Compound  Space group  Case  Functional  Remark  Result
gas-phase DI process e⁻ + RuF(CO)4 → 2e⁻ + RuF(CO)3⁺ + CO  -  -  PBE0-D3(BJ)//ωB97X-D3(BJ)  not checked against measurements  thermodynamic threshold (T = 0 K) 9.16 eV
CH2N(a) → HCN(a) + H(a) on the Si-terminated (10-12) face of NbSi2  -  -  harmonic transition-state theory on r2SCAN+rVV10//rev-vdW-DF2  the same calculation in rev-vdW-DF2 missed its lab check on barriers; the surface itself rearranges  log10(k_1/s⁻¹), forward step, T = 200 °C 0.5; log10(k_1/s⁻¹), forward step, T = 300 °C 2.7; log10(k_1/s⁻¹), forward step, T = 400 °C 4.3
the reaction MoH2Cp2(g) → Mo(s) + 5 C2H2(g) + H2(g)  -  -  ωB97M-V with measured sublimation enthalpies  this method missed its lab check  enthalpy of reaction at 298 K 9.13 eV
Y3Ag3Ga8  Immm  r2SCAN structure, axes a < b < c  PBEsol + Boltzmann transport with a constant mean free path  the same calculation in r2SCAN missed its lab check  apparent carrier concentration from the magnitude of the mean Hall coefficient at 295 K 0.511 ×10²² cm⁻³; Hall mobility at 295 K normalized to a 1 nm mean free path 3.75 cm²/Vs
diamond cubic Si  -  nearest-neighbor Ga_Si–Ga_Si pair, charge -1, spin 1/2, about D3d symmetry, nucleus: Si with 4 Si at 2.36 Å, 4.39 Å from the atom with the most spin, mean of 6 alike  DFT-HSE06  -  spin-up minus spin-down electron count in the atom's Voronoi cell -0.001 electrons
substitutional N at the O site in a-InGaZnO with In:Ga:Zn = 10:1:1  -  at an O site originally bonded to In at 2.09 Å, In at 2.15 Å, In at 2.26 Å, In at 2.42 Å, Fermi level at the conduction band minimum, against ½N2 and ½O2  DFT-r2SCAN  a learned potential made the glass; not checked against measurements, and a related check on crystals missed; one site in one model  formation energy of the defect in the -1 charge state 4.21 eV
gaseous SiH2(C2H4)  -  name: (ethylene)dihydridosilicon  ωB97X-D3(BJ)  -  distance from the silicon centre to a ligand hydrogen atom 1.476 Å; distance from the silicon centre to a ligand carbon atom 1.843 Å; C2H4-Si-H angle 123 degrees; H–Si–H angle 114 degrees
the reaction Ta(NH2)F3* → Ta(NH)F3* + H* on N-terminated ε-TaN(10-11)  -  -  harmonic transition-state theory on optB88-vdW//rev-vdW-DF2  the same calculation in rev-vdW-DF2 missed its lab check on barriers  log10(k_1/s⁻¹), forward step, T = 200 °C 2.5; log10(k_1/s⁻¹), forward step, T = 300 °C 4.3; log10(k_1/s⁻¹), forward step, T = 400 °C 5.6; common logarithm of the rate constant of the back reaction in s⁻¹ per site, at 300 °C and unit coverages -6.4
RuAl  Pm-3m  in biaxial tension in (100), equal strains in the plane, free along its normal  DFT-r2SCAN  run without spin, though a magnetic state lies lower at the highest stress  energy relative to the unstrained crystal at 0.8% in-plane biaxial strain 1.8 meV/atom; energy relative to the unstrained crystal at 2% in-plane biaxial strain 11.2 meV/atom; energy relative to the unstrained crystal at 4% in-plane biaxial strain 43.7 meV/atom; energy relative to the unstrained crystal at 6% in-plane biaxial strain 96.1 meV/atom; energy relative to the unstrained crystal at 8% in-plane biaxial strain 166.4 meV/atom; energy relative to the unstrained crystal at 10% in-plane biaxial strain 252.4 meV/atom
an isolated pair of neutral Ba and Bi atoms  -  lowest electronic state found, spin-unrestricted  scalar-relativistic r2SCAN  -  twice the total spin projection (2S_z) at 1.6 Å 1; twice the total spin projection (2S_z) at 1.8 Å 1; twice the total spin projection (2S_z) at 2 Å 1; twice the total spin projection (2S_z) at 2.2 Å 1; twice the total spin projection (2S_z) at 2.4 Å 1; twice the total spin projection (2S_z) at 2.6 Å 1
splitting of adsorbed Si2H6 into adsorbed SiH3SiH2 and one hydrogen adatom on Si-terminated CoSi2(111) with silicon predeposited at an areal density of 16.1 atoms/nm²  -  1.12 nm² cell  RPBE//rev-vdW-DF2  -  reverse activation barrier from the separately adsorbed products 1.54 eV; E_TS − E(gas-phase reactant) 0.90 eV
a-InGaZnO (In:Ga:Zn = 3:1:1)  -  O atom (bonded to 1 In, 1 Ga and 1 Zn at 1.82 to 2.10 Å), defect-free, quenched sample 3  DFT-r2SCAN  such values missed their lab check; a learned potential made the glass; the sign means little, as η is near 1  nuclear quadrupole coupling constant C_Q of ¹⁷O 3.85 MHz; EFG tensor asymmetry 0.97